DFT results

Within PBEsol, a neutral vacant nitrogen site (next to 1 B) in AlBN₂ in #160 (28-atom supercell, elemental reference states) is found to have a formation enthalpy of 4.2 eV. Within HSE06@PBE, a (101)-oriented Bi₂O₂Se surface in #139 (d_slab = 3.7 Å) is found to have a VBM depth below vacuum of 5.6 eV. When Bi2O2Se (I4/mmm) is measured, the ionisation energy is 5.1 eV (n-type, valence band level). Within rev-vdW-DF2, an ultrathin sheet of MnBi₂Se₂Te₂ in #160 (2 monolayers) is found to have an average nearest-neighbor distance of 2.885 angstrom, a thickness d from the bottommost to the topmost atom of 23.80 angstrom and an average layer-to-layer distance of 13.30 angstrom. Within PBE+D3(BJ), an ultrathin sheet of NbWS₂Se₂ in #8 (3 monolayers) is found to have a cleaving energy of 0.7 J m-2. Within LDA, a (112̄0)-oriented NiAs-type NiBi surface (d_slab = 10.3 Å) is found to have a density of electronic states g(E) within roughly 0.4 eV on either side of the Fermi level of 0.640 states/eV per atom. a (112̄0)-oriented YAlO₃ surface in #167 (d_slab = 10.5 Å) was studied in WC, where its VBM depth below vacuum equals 6.5 eV. Lead substituting for molybdenum (next to 4 Nb and 4 W) in NbW₂Mo₂ in #107 (doped with 25% lead) was studied in r²SCAN, where its density of electronic states g(E) within roughly 0.4 eV on either side of the Fermi level equals 0.698 states/eV per atom. Within PBE, a neutral Ge vacancy in WGeSi in I4mm (27-atom cell) is found to have a density of electronic states g(E) within roughly 0.4 eV on either side of the Fermi level of 0.333 states/eV per atom. ZnCdHg₈S₁₀ in #21 was studied in PBE, where its alloy formation enthalpy from the I4̄m2 parent compounds CdHg₄S₅ and ZnHg₄S₅ equals -1.849 meV atom⁻¹. A neutral Al vacancy (site 2 of 2) in Al3Sn in I4/mmm (32-atom cell, Al-rich) was studied in PET-MAD-S 1.6 (machine-learned potential), where its formation enthalpy equals -0.1 eV. Within PBEsol, Cd₂TeSe in #115 is found to have a theoretical band-gap energy of 0.4 eV. Arsenic substituting for antimony in half-Heusler NbCoSb (1 out of 8) was studied in MACE-MPA-0 (machine-learned potential), where its ΔE_sub equals -0.1 eV. a (100)-oriented Al₃P₂As surface in #44 (d_slab = 5.8 Å) was studied in revPBE+D3(BJ), where its electron affinity (EA) equals 4.9 eV. Within CHGNet 0.3.0 (machine-learned potential), a (010)-oriented HfPdSi surface in #62 (d_slab = 3.8 Å) is found to have a specific surface energy of 1.2 J m-2. Within PBEsol, TaCrN₂ in #156 is found to have a net spin moment of 0.3 μB per atom. Antimony substituting for tin (8-fold site) in shandite-type Ni₃Sn₂S₂ (1 out of 8) was studied in PBEsol, where its lattice parameter a equals 5.438 angstrom, its cell parameter along the c axis equals 12.98 angstrom, its ⟨dNN⟩ (dopant site, 8-fold coordination) equals 2.737 angstrom and its volume change per atom equals 0.134 %.